monoclinic Al$_{4}$GaInN$_{3}$P$_{3}$ [Cm] by DFT (PBEsol) -> polycrystalline longitudinal sound velocity 7.213 km/s, transverse acoustic velocity v$_{T}$ in polycrystalline form 3.937 km/s, Debye characteristic temperature from elastic data 521.6 K
Ga5P2As3 [C2] by DFT (PBEsol) -> polycrystalline longitudinal sound velocity 5.314 km/s, transverse acoustic velocity v$_{T}$ in polycrystalline form 3.103 km/s, Debye characteristic temperature from elastic data 368.0 K
Ba3NF3 [Pm-3m] by PET-MAD-S 1.6 (machine-learned potential) -> polycrystalline longitudinal sound velocity 4.317 km/s, transverse acoustic velocity v$_{T}$ in polycrystalline form 2.401 km/s, Debye characteristic temperature from elastic data 276.0 K
monoclinic ordered GaAs$_{0.75}$P$_{0.25}$ [Cm] by PET-OMAD-S (machine-learned potential) -> polycrystalline longitudinal sound velocity 4.845 km/s, transverse acoustic velocity v$_{T}$ in polycrystalline form 2.772 km/s, Debye characteristic temperature from elastic data 327.1 K